| Compound | Space group | System | Functional | Remark | Result |
|---|---|---|---|---|---|
| C3H12AlN | R3m, #160 | +1.2% biaxial strain in the (11-20) plane | r²SCAN+D3(BJ) | - | volume 9.3 Å³ per atom |
| C10H14N4NiO10 | P-1, #2 | - | HSEsol | - | largest spin moment on one atom 1.748 μB |
| Fe2PtPd4Ni5 | Pm | +2.25% biaxial strain in the (001) plane, other dimensions held | GGA-PBEsol | - | mean distance to the nearest neighbour 2.551 Å; shortest distance from Pd to its first shell of neighbours 2.586 Å; longest distance from Pd to its first shell of neighbours 2.795 Å |
| In6Ca2SiGe | Amm2, #38 | - | GGA-PBEsol | - | density of states within about 0.2 eV of the Fermi level 0.364 states/eV per atom |
| YLiBr4 | P2/m, #10 | -1% uniaxial strain along [010] | HSE06+D3 | - | volume 30.3 Å³ per atom |
| Al2Ag3Sr | P6/mmm, #191 | - | r²SCAN+rVV10 | - | volume 20.4 Å³ per atom |
| Cu3CoSc4 | P4/mmm, #123 | -2.4% biaxial strain in the (001) plane | GGA-PBEsol | doubtful | net moment 0.03 μB per atom |
| VSi4C5 | R3m, #160 | on the lattice of HfSi4C5 | r2SCAN meta-GGA | - | density of states within about 0.2 eV of the Fermi level 0.129 states/eV per atom; spin polarisation near the Fermi level 92.91 %; largest spin moment on one atom 1.009 μB |